DFT results

HSE06 on r2SCAN geometries predicts that an O atom (bonded to 2 Ga and 1 Zn; 2.67 Å from the defect) at an O vacancy holding one H (charge +1; as H on metal; the missing O was bonded to 1 In and 2 Zn; nearest metals Zn at 1.8 Å, In at 2.2 Å, Zn at 2.9 Å, Ga at 3.1 Å and Ga at 3.2 Å) in amorphous InGaZnO4 of low density (5.24 g/cm³) (remark: such values missed their lab check; a learned potential made the glass) has a ¹⁷O quadrupolar coupling constant C_Q of -4.75 MHz.